{"formula": "Ru3RhAl4", "sg": "P4/mmm", "case": "Cd substituting for Al (next to 4 Rh and 4 Ru), 1 in 16", "xc": "r²SCAN", "ΔE_sub [eV]": 2.92}
{"formula": "zinc metagermanate ilmenite", "case": "Cu at the Zn position, 1 in 8", "xc": "AM05", "total magnetization of the cell [μB]": 1, "largest local spin magnetic moment μ_spin [μB]": 0.589}
{"formula": "Sc2TeSe", "sg": "R-3m", "xc": "PBEsol", "electronic density of states near the Fermi level (within about 0.4 eV) [states/eV per atom]": 0.562}
{"formula": "Ca6GeO8", "sg": "Fm-3m", "case": "neutral vacancy on the Ca sublattice, 30-atom cell, from the pure elements", "xc": "WC", "remark": "doubtful: it includes the strain energy of another functional's geometry", "formation energy E_f [eV]": 8.96}
{"formula": "Au3In2Sb", "sg": "C2/m", "case": "neutral antisite Sb on the Au sublattice (site 2 of 2), 36-atom cell, from the pure elements", "xc": "PET-OMAD-S (machine-learned potential)", "formation energy E_f [eV]": 0.99}
{"formula": "AuCu", "sg": "Pm-3m", "case": "Cd at the Au position, 1 in 16", "xc": "r²SCAN", "a [Å]": 3.077, "mean dopant-site bond length (CN = 8) [Å]": 2.699, "per-atom volume change ΔV/V0 [%]": 0.307}
{"formula": "FeRhNi2", "sg": "I4/mmm", "xc": "HSE12s", "computed Eg [eV]": 0.00}
{"formula": "TiAlV2C4", "sg": "P-1", "xc": "mTASK", "electronic density of states near the Fermi level (within about 0.4 eV) [states/eV per atom]": 0.286}
{"formula": "Ti2GaN", "sg": "P63/mmc", "case": "Bi substituting for Ti, 1 in 16", "xc": "LDA", "electronic density of states near the Fermi level (within about 0.4 eV) [states/eV per atom]": 0.488}
{"formula": "Na3NbSe4 (001) surface", "sg": "I-43m", "case": "11.0 Å film", "xc": "HSE06", "ionization potential (IP) [eV]": 6.34}
{"formula": "CaSnO3", "sg": "R-3", "case": "(10-11) surface, 4.5 Å film", "xc": "r2SCAN+rVV10+SOC", "surface energy per unit area [J m-2]": 1.19}
{"formula": "Zr3GeO8", "sg": "Fmm2", "case": "Br at the O position (4-fold site), 1 in 16", "xc": "rSCAN", "total magnetization of the cell [μB]": 1, "largest local spin magnetic moment μ_spin [μB]": 0.308}
{"formula": "Pd3Ni7 (100) surface", "sg": "C2/m", "case": "6.4 Å film", "xc": "r²SCAN", "electronic density of states near the Fermi level (within about 0.2 eV) [states/eV per atom]": 1.139, "spin polarization P close to the Fermi level [%]": -75.93, "largest local spin magnetic moment μ_spin [μB]": 1.061}
{"formula": "Na3InCl6", "sg": "R3", "xc": "HSE06", "computed largest energy gap near the Fermi level [eV]": 5.128, "computed HOMO-LUMO energy gap ΔEHL [eV]": 5.128}
{"formula": "CuHg2GaSe4", "sg": "I-42m", "case": "neutral Cu-on-Ga antisite, 32-atom cell", "xc": "LDA", "computed HOMO-LUMO energy gap ΔEHL [eV]": 0.000}
{"formula": "In5GaN4As2", "sg": "Cm", "case": "neutral interstitial Ga, 24-atom cell", "xc": "PBEsol", "remark": "doubtful: it relaxed to a cell whose proportions differ from the given one's by over 8%", "electronic density of states near the Fermi level (within about 0.4 eV) [states/eV per atom]": 0.128}
{"formula": "HfNb2Ga2 (100) surface", "sg": "P4/mbm", "case": "14.0 Å film", "xc": "vdW-DF-C09", "computed Eg [eV]": 0.00}
{"formula": "MgRh4Al3", "sg": "P4/mmm", "case": "neutral interstitial He atom, 32-atom cell, from the pure elements", "xc": "r2SCAN+SOC", "formation energy E_f [eV]": 5.09}
{"formula": "LaCo2Pt3", "sg": "Cmmm", "xc": "HSE06", "mean atomic volume [Å^3/atom]": 17.7}
{"formula": "cadmium(II) telluride (CdTe)", "sg": "Pbca", "case": "(010) surface, 4.6 Å film", "xc": "HLE17", "ionization potential (IP) [eV]": 6.83, "measured": "CdTe (F-43m): ionisation energy 5.78 eV"}
{"formula": "BaNi3", "sg": "R-3m", "xc": "PBEsol", "elastic modulus C13 [GPa]": 21.07, "elastic modulus C33 [GPa]": 131.3, "elastic modulus C44 [GPa]": 10.27, "Poisson's ratio (Hill)": 0.314}
{"formula": "CuSn2As3 (010) surface", "sg": "Cc", "case": "18.7 Å film", "xc": "LDA", "work function φ [eV]": 4.77}
{"formula": "Al2InGaSe2S2", "sg": "Cm", "xc": "r2SCAN+D3(BJ)", "remark": "doubtful", "cell parameter along the c axis [Å]": 10.48}
{"formula": "BaCu2AgIn", "sg": "I4mm", "xc": "PET-OMat-S (machine-learned potential)", "mean atomic volume [Å^3/atom]": 23.7}